Simulation summary

With r²SCAN, we obtain for VNbO4 in I-4m2 (remark: doubtful: it includes the strain energy of another functional's geometry) an E − E(Cm) of 9.63 meV per atom.

Calculations on Mo in Im-3m (ε_[111] = +2.4%, uniaxial) with EAM (force field) yield a strain energy per atom of 7.707 meV per atom and a uniaxial stress (tension positive) of 6.441 GPa.

Calculations on zinc-blende GaP in F-43m with PET-OMAD-S (machine-learned potential) yield a Vickers hardness (empirical model) of 6.795 GPa, an isotropic aggregate VP of 5.769 km s⁻¹, a transverse acoustic velocity vT in polycrystalline form of 3.289 km s⁻¹ and an elastic Debye temperature θD of 400.3 K. Measurements on GaP (F-43m) find a Knoop hardness of 945 kgf/mm² (sphalerite, 25 g load), a longitudinal speed of sound of 6.32 km/s (298 K), a transverse speed of sound of 3.75 km/s and a Debye temperature of 450 K (zincblende, 0 K).

Calculations on the lanthanum manganese carbide LaMn4C in Amm2 with GGA-PBE yield a ΔHf of 0.08 eV/atom.

Calculations on the gallium aluminum nitride GaAl3N4 in P-43m with PBE+D3(BJ) yield a hole conductivity effective mass (directional harmonic mean) of 1.007 m_e.

Calculations on Hf6AlBSb in P-6 with PET-OMat-S (machine-learned potential) yield a ΔHf of -0.40 eV/atom.

Calculations on the hafnium titanium vanadium oxide Hf2TiVO8 in Pm with r²SCAN yield a total magnetic moment per atom of 0.08 Bohr magnetons per atom.

Calculations on BiGeSbTe4 in R3m ((0001) plane strained biaxially by +2%, remaining dimensions unchanged) with GGA-PBEsol (remark: doubtful) yield a DOS near EF (about ±0.2 eV) of 0.194 states/eV per atom.

With PET-OMat-S (machine-learned potential), we obtain for the Sc-Cr compound ScCr2 in P63/mmc a lowest optical phonon frequency at Γ (imaginary shown as negative) of 114.2 cm^-1.

Calculations on AlAsGaN in P3m1 (ε_[0001] = -1.5%, uniaxial) with GGA-PBE yield a theoretical band gap of 0.00 eV.

Calculations on the lead iron bismuth oxide Pb2FeBiO6 in P4/mmm with RPBE yield a ΔHf of -0.87 eV/atom.

With HSE, we obtain for a sheet of HfSnS2Se2 (remark: doubtful: the step to a band edge, which was taken from another method's bands, may not hold here) an E_vac − E_CBM of 6.05 eV.

Calculations on monoclinic N3Na (at p = 1.5 GPa) with GGA-PBEsol yield a lowest optical phonon frequency at Γ (imaginary shown as negative) of 139.1 cm^-1, a relative permittivity εr (electronic contribution, averaged over directions) of 2.498 and a static refractive index n(0) averaged over directions of 1.580. Measurements on N3Na (R-3m) at ambient pressure find an electronic permittivity of 2.2 and a refractive index of 1.52 (along c).

Calculations on V2GeSi3 in C2 with GGA-PBEsol yield a ΔHf of -0.45 eV/atom.

Calculations on Ba2HfTaO6 in P4/mmm (-2.4% uniaxial strain along [001]) with GGA-PBE yield a mean transverse strain ε_trans of 0.496 %.

With AM05, we obtain for the Sc-Cd compound ScCd4 in I4/m a theoretical band gap of 0.00 eV.